{"compound": "Ti2N", "space_group": "P42/mnm", "system": "dissolved Sc, rich limits set by the pure elements or spontaneous vacancies, ignoring other compounds", "method": "PBEsol on r2SCAN geometries", "remark": "the same calculation in r2SCAN missed its lab check", "equilibrium activation energy of diffusion by Ti vacancies, from its most stable site (Ti-rich) [eV]": 6.38, "equilibrium activation energy of diffusion by Ti vacancies, from its most stable site (N-rich) [eV]": 4.17}
{"compound": "Ru-Ti compound RuTi", "space_group": "#221", "system": "dissolved Cd, rich limits set by the pure elements or spontaneous vacancies, ignoring other compounds", "method": "r2SCAN", "remark": "this method missed its lab check; may not be converged with the cell's size; this route is in doubt", "equilibrium activation energy of diffusion by Ti vacancies, from its most stable site (Ru-rich) [eV]": 4.92, "equilibrium activation energy of diffusion by Ti vacancies, from its most stable site (Ti-rich) [eV]": 7.70}
{"compound": "titanium silicide (TiSi2)", "space_group": "#63", "system": "dissolved Nb, rich limits set by the pure elements or spontaneous vacancies, ignoring other compounds", "method": "RPBE on r2SCAN geometries", "remark": "the same calculation in r2SCAN missed its lab check; this route is in doubt", "equilibrium activation energy of diffusion by Ti vacancies, from its most stable site (Ti-rich) [eV]": 7.38, "equilibrium activation energy of diffusion by Ti vacancies, from its most stable site (Si-rich) [eV]": 6.00}